DFT results

At the DFT (PBE) level, BaO (space group P63/mmc, No. 194) shows an atomic volume of 21.6 Å³ per atom.
At the DFT (PBE) level, DyPtAuIn (space group P42/mmc) shows a bulk modulus B of 107 GPa.
According to DFT (PBE), Tl3TaS4 (space group I-43m, No. 217) has a calculated direct band gap of 2.62 eV. Experiment gives it an optical gap of 2.6 eV (optical transmittance edge).
At the HSE06 hybrid DFT level, Tl3ScF6 (space group P4/mnc, No. 128) shows a calculated direct band gap of 4.79 eV.
At the r2SCAN+rVV10 level, Cs2HgO2 (space group I4/mmm, No. 139) shows a ρ_calc of 6.04 g/cm^3, an E_hull (compound itself excluded from the hull) of -221 meV per atom and a cohesion energy of 2.80 eV per atom.
According to r2SCAN+U, Na2NiGaF7 (space group Imma) has a maximum atomic magnetic moment μ_max of 1.74 Bohr magnetons, a μ_0M_s of 0.00 T and a lowest energy among non-FM spin configurations, referenced to FM of -6 meV per magnetic atom.
At the the RPA on formation and cohesion (on PBE's orbitals) level, Ca3SbN (space group Pm-3m) shows a RPA formation energy of -1.19 eV per atom and a cohesive energy E_coh from ACFDT-RPA of 3.60 eV per atom.
According to r2SCAN+rVV10, baddeleyite-type LuOF has a net magnetic moment μ of 0.00 μ_B/atom.